Simulation summary

crystal & symmetry & system & theory & remark & result \\
\hline
CuPd & Pm-3m & slip by 1/2[1-11] on (110) & LDA on r2SCAN geometries & not checked against measurements & unstable stacking fault energy (also relaxed sideways) 493 mJ/m² \\
boron monoarsenide & F-43m, cubic & 1/2[1-10](111) slip, shuffle set & HSE06 on r2SCAN geometries & not checked against measurements & unstable stacking fault energy (relaxed only along the normal) 3365 mJ/m² \\
cadmium monosulfide & F-43m, cubic & 1/2[1-10](111) slip, glide set & HSE06 on r2SCAN geometries & not checked against measurements & unstable stacking fault energy (also relaxed sideways) 591 mJ/m² \\
cobalt monoaluminide & Pm-3m, cubic & 1/2[1-11](110) slip, 3% tensile strain normal to the plane, including the work done against the constant normal stress & RPBE on r2SCAN geometries & not checked against measurements & unstable stacking fault energy (also relaxed sideways) 904 mJ/m² \\
WC & P-6m2 & slip by 1/3[2-1-10] on (01-11) & DFT (r2SCAN) & not checked against measurements & unstable stacking fault energy (also relaxed sideways) 2855 mJ/m²; fraction of the slip at the energy's maximum (also relaxed sideways) 0.4 \\
SiC & P63mc & slip by 1/3[-12-10] on (10-10), between atomic planes 0.89 Å apart, between its closer planes & DFT (r2SCAN) & not checked against measurements & unstable stacking fault energy (also relaxed sideways) 3872 mJ/m²; fraction of the slip at the energy's maximum (also relaxed sideways) 0.5 \\
calcium difluoride & Fm-3m, cubic & 1/2[1-10](110) slip, interplanar spacing 1.92 Å at the slip plane & LDA on r2SCAN geometries & not checked against measurements & unstable stacking fault energy (also relaxed sideways) 1550 mJ/m² \\
boron nitride & P6$_{3}$mc, hexagonal & 1/3[2-1-10](0001) slip, shuffle set & PBEsol on r2SCAN geometries & not checked against measurements & unstable stacking fault energy (relaxed only along the normal) 7194 mJ/m² \\
Rh & Fm-3m & slip by 1/2[110] on (001) & LDA on r2SCAN geometries & not checked against measurements & unstable stacking fault energy (relaxed only along the normal) 1229 mJ/m² \\
gallium mononitride & F-43m, cubic & 1/2[1-10](111) slip, glide set & DFT (r2SCAN) & not checked against measurements & unstable stacking fault energy (also relaxed sideways) 1842 mJ/m²; fraction of the slip at the energy's maximum (also relaxed sideways) 0.25 \\
elemental silicon & Fd-3m, cubic & 1/2[1-10](111) slip, shuffle set, normal strain of +3% (positive = tensile), energies as enthalpies at that constant normal stress & LDA on r2SCAN geometries & not checked against measurements & unstable stacking fault energy (also relaxed sideways) 1493 mJ/m² \\
indium monoarsenide & F-43m, cubic & 1/6[11-2](111) slip, glide set, on the plane adjacent to a pre-existing intrinsic stacking fault, as in twinning & LDA on r2SCAN geometries & not checked against measurements & unstable stacking fault energy (relaxed only along the normal, relative to the perfect crystal) 1109 mJ/m²; fault energy after the whole slip (relaxed only along the normal, relative to the perfect crystal) 36.5 mJ/m² \\
carbon & Fd-3m, cubic & 1/6[11-2](111) slip, glide set, free-hole concentration of 10×10²⁰ cm⁻³ & PBEsol on r2SCAN geometries & not checked against measurements & unstable stacking fault energy (relaxed only along the normal) 5084 mJ/m²; fault energy after the whole slip (relaxed only along the normal) 242 mJ/m² \\
NiSi2 & Fm-3m & slip by 1/2[1-10] on (111), between atomic planes 1.55 Å apart, under 3% compressive strain along the plane's normal, counting the work against that constant stress & DFT (r2SCAN) & not checked against measurements & unstable stacking fault energy (relaxed only along the normal) 1464 mJ/m²; fraction of the slip at the energy's maximum (relaxed only along the normal) 0.5; greatest restoring stress (relaxed only along the normal) 15.70 GPa \\
tantalum(IV) carbide & Fm-3m, cubic & 1/2[110](001) slip & LDA on r2SCAN geometries & not checked against measurements & unstable stacking fault energy (relaxed only along the normal) 2642 mJ/m² \\
Ru & P63/mmc & slip by 1/3[2-1-10] on (0001) & RPBE on r2SCAN geometries & not checked against measurements & unstable stacking fault energy (relaxed only along the normal) 1398 mJ/m² \\
titanium monosilicide & Pnma, orthorhombic & [100](010) slip, interplanar spacing at the slip plane 1.82 Å, lattice parameters b < c < a & LDA on r2SCAN geometries & not checked against measurements & unstable stacking fault energy (relaxed only along the normal) 2463 mJ/m² \\
AlSb & F-43m & slip by 1/2[1-10] on (111), in the shuffle set, with 10×10²⁰ free holes per cm³ & DFT (r2SCAN) & not checked against measurements & unstable stacking fault energy (relaxed only along the normal) 939 mJ/m²; fraction of the slip at the energy's maximum (relaxed only along the normal) 0.5; greatest restoring stress (relaxed only along the normal) 7.47 GPa \\
indium monoantimonide & F-43m, cubic & 1/6[11-2](111) slip, glide set, 3% tensile strain normal to the slip plane, including the work done against the constant normal stress & LDA on r2SCAN geometries & not checked against measurements & unstable stacking fault energy (relaxed only along the normal) 838 mJ/m²; fault energy after the whole slip (relaxed only along the normal) 35.4 mJ/m² \\
elemental tantalum & Im-3m, cubic & 1/2[1-11](110) slip, 2% biaxial compressive strain in the plane & LDA on r2SCAN geometries & not checked against measurements & unstable stacking fault energy (relaxed only along the normal) 746 mJ/m² \\
zinc monosulfide & F-43m, cubic & 1/2[1-10](111) slip, glide set & LDA on r2SCAN geometries & not checked against measurements & unstable stacking fault energy (also relaxed sideways) 885 mJ/m² \\
Ga2O3 & R-3c & slip by 1/3[01-1-1] on (01-12), between atomic planes 1.43 Å apart & LDA on r2SCAN geometries & not checked against measurements & unstable stacking fault energy (relaxed only along the normal) 3601 mJ/m² \\
zinc monoselenide & F-43m, cubic & 1/2[1-10](111) slip, shuffle set, p = 2×10²⁰ cm⁻³ & DFT (r2SCAN) & not checked against measurements & unstable stacking fault energy (relaxed only along the normal) 857 mJ/m²; fraction of the slip at the energy's maximum (relaxed only along the normal) 0.5; greatest restoring stress (relaxed only along the normal) 7.20 GPa \\
dinickel silicide & Pnma, orthorhombic & [010](001) slip, slip between adjacent atomic layers 0.61 Å apart, cell setting with b < a < c & LDA on r2SCAN geometries & not checked against measurements & unstable stacking fault energy (also relaxed sideways) 1810 mJ/m² \\
scandium trialuminide & Pm-3m, cubic & 1/2[1-10](111) slip, cut at d = 2.43 Å, normal strain ε$_{⊥}$ = +3% (tension positive), with the work term of the constant normal stress included & PBEsol on r2SCAN geometries & not checked against measurements & unstable stacking fault energy (also relaxed sideways) 554 mJ/m² \\
AuCu$_{3}$ & Pm-3m, cubic & 1/6[11-2](111) slip, cut at d = 2.19 Å, in-plane biaxial strain ε$_{∥}$ = −2% (tension positive) & LDA on r2SCAN geometries & not checked against measurements & unstable stacking fault energy (relaxed only along the normal) 190 mJ/m²; fault energy after the whole slip (relaxed only along the normal) 169 mJ/m² \\
aluminium arsenide & F-43m, cubic & 1/6[11-2](111) slip, glide set, free-electron concentration of 10×10²⁰ cm⁻³ & DFT (r2SCAN) & not checked against measurements & unstable stacking fault energy (relaxed only along the normal) 1321 mJ/m²; fraction of the slip at the energy's maximum (relaxed only along the normal) 0.5; greatest restoring stress (relaxed only along the normal) 18.53 GPa; fault energy after the whole slip (relaxed only along the normal) 55.0 mJ/m² \\
rhenium & P6$_{3}$/mmc, hexagonal & 1/3[-12-10](10-11) slip & LDA on r2SCAN geometries & not checked against measurements & unstable stacking fault energy (relaxed only along the normal) 1825 mJ/m² \\
rhodium aluminide & Pm-3m, cubic & 1/2[1-11](110) slip, 3% tensile strain normal to the plane, including the work done against the constant normal stress & RPBE on r2SCAN geometries & not checked against measurements; the energy rises all the way to the end & unstable stacking fault energy (relaxed only along the normal) 774 mJ/m² \\
hafnium(III) nitride & Fm-3m, cubic & 1/2[1-10](110) slip, 2% biaxial compressive strain in the plane & DFT (r2SCAN) & not checked against measurements & unstable stacking fault energy (relaxed only along the normal) 1387 mJ/m²; fraction of the slip at the energy's maximum (relaxed only along the normal) 0.33; greatest restoring stress (relaxed only along the normal) 25.32 GPa \\
titanium monoaluminide & P4/mmm, tetragonal & 1/2[1-10](111) slip, 3% tensile strain normal to the plane, including the work done against the constant normal stress & LDA on r2SCAN geometries & not checked against measurements & unstable stacking fault energy (also relaxed sideways) 504 mJ/m² \\
aluminum(III) oxide & R-3c, rhombohedral & 1/3[01-1-1](01-12) slip, interplanar spacing 1.35 Å at the slip plane & HSE06 on r2SCAN geometries & not checked against measurements & unstable stacking fault energy (relaxed only along the normal) 4385 mJ/m² \\